Simulation summary

compound & space group & theory & D(E_F) [per eV per atom] \\
\hline
V5Ru6In & Immm & r²SCAN & 0.85 \\
hafnium tin nitride (Hf5Sn3N) & P6_3/mcm, no. 193 & r²SCAN & 0.40 \\
Ca3YB24 & Cmmm & r²SCAN & 0.051 \\
Nb13In2 & P-1 & r²SCAN & 0.94 \\
radium ytterbium silver sulfide (Ra2YbAg5S6) & C2/m, no. 12 & r²SCAN & 0.42 \\
nickel indium telluride (Ni2InTe) & Pbcm, no. 57 & r²SCAN & 0.60 \\
Ti3Ir2Ga & P4/mmm & r²SCAN & 0.62 \\
Sc3Cu2Al4 & C2/m & r²SCAN & 0.63 \\
Ti3C2O & C2/m, no. 12 & r²SCAN & 0.36 \\
ordered MnAs0.75P0.25 & Pmm2, no. 25 & r²SCAN & 0.41 \\
Sc2ZrNi9 intermetallic & P6_3/mmc, no. 194 & r²SCAN & 0.84 \\
zirconium nickel arsenide (Zr2Ni2As3) & C2/m, no. 12 & r²SCAN & 0.45 \\
Y7Ni2Zn intermetallic & P4/mbm, no. 127 & r²SCAN & 1.10 \\
lanthanum iridium copper silicide (La2Ir3CuSi4) & P-4m2, no. 115 & r²SCAN & 0.52 \\
Nb3V8Au & P3m1 & r²SCAN & 1.01 \\
potassium americium sulfide (KAmS2) & R-3m, no. 166 & r2SCAN+rVV10 & 0.58 \\